tetragonal GaP (gallium phosphide) (space group I4/m), under an applied pressure of 1 GPa
functional: r²SCAN
lowest zone-centre optic mode frequency (negative when imaginary): -27.90 cm⁻¹

Al2NP (space group P3m1), +0.8% biaxial strain in the (11-20) plane
functional: PET-OMat-S (machine-learned potential)
lowest zone-centre optic mode frequency (negative when imaginary): 151.3 cm⁻¹

GaAl4As3Sb2 (space group R3m)
functional: r²SCAN
lowest zone-centre optic mode frequency (negative when imaginary): 40.96 cm⁻¹

monoclinic NaI2 (sodium iodide) (space group C2/m)
functional: r²SCAN
lowest zone-centre optic mode frequency (negative when imaginary): 27.22 cm⁻¹
mean clamped-ion dielectric constant: 4.324
static refractive index n(0) averaged over directions: 2.079

hexagonal ScZrN (scandium zirconium nitride) (space group P-6m2)
functional: HSE06
lowest zone-centre optic mode frequency (negative when imaginary): 50.75 cm⁻¹

post-perovskite calcium stannate, -1% [100] uniaxial strain
functional: r2SCAN+D3(BJ)-ATM
lowest zone-centre optic mode frequency (negative when imaginary): 91.48 cm⁻¹
mean clamped-ion dielectric constant: 3.893
static refractive index n(0) averaged over directions: 1.973

trigonal Zr2SnPtSe8 (zirconium tin platinum selenide) (space group P3m1)
functional: rVV10
lowest zone-centre optic mode frequency (negative when imaginary): 16.74 cm⁻¹

Zr2PdAl3 (space group R-3m)
functional: PBEsol
lowest zone-centre optic mode frequency (negative when imaginary): 115.2 cm⁻¹
basal-plane resistivity due to electron-phonon scattering at 300 K: 69.02 μΩ cm
300 K lattice-scattering resistivity along c: 40.45 μΩ cm
electron-phonon coupling parameter: 0.424
mean free path of electrons at 300 K: 3.454 nm